* EtSH adsorbed on β-Si3N4(0001) with 6.0 F and 6.0 NH per nm², 0.67 intact molecules per nm²: HSE06-D3//r²SCAN+rVV10 (remark: not checked against measurements) E<sub>ads</sub> (negative for stable adsorption) -0.50 eV